triclinic LaVN3 (P1) | r2SCAN | lattice thermal conductivity along a at 300 K by the Boltzmann equation in r2SCAN 7.84 W/(m K) | lattice thermal conductivity along b at 300 K by the Boltzmann equation in r2SCAN 6.27 W/(m K) | lattice thermal conductivity along c at 300 K by the Boltzmann equation in r2SCAN 5.67 W/(m K) | free path beyond which half of the heat is carried at 300 K by the Boltzmann equation in r2SCAN 46.2 nm | mean lattice thermal conductivity with one isotope of each element at 300 K by the Boltzmann equation in r2SCAN 6.83 W/(m K) | share of the heat-carrying phonons' scattering that is by four-phonon collisions at 300 K by the Boltzmann equation in r2SCAN 5.3 %
tetragonal AgIn2AsSe2 (I-4m2), temperature: 300 | Boltzmann equation in PET-MAD, on a structure that the potential relaxed and DFT didn't (remark: without scattering by electrons) | mean lattice thermal conductivity at 300 K by the Boltzmann equation in a learned potential 1.37 W/(m K) | lattice thermal conductivity in its best direction at 300 K by the Boltzmann equation in a learned potential 1.64 W/(m K) | lattice thermal conductivity in its worst direction at 300 K by the Boltzmann equation in a learned potential 0.83 W/(m K) | ratio of the best direction's lattice thermal conductivity to the worst's at 300 K by the Boltzmann equation in a learned potential 1.97 | mean lattice thermal conductivity with one isotope of each element at 300 K by the Boltzmann equation in a learned potential 1.38 W/(m K) | lattice thermal conductivity along a at 300 K by the Boltzmann equation in a learned potential 1.64 W/(m K)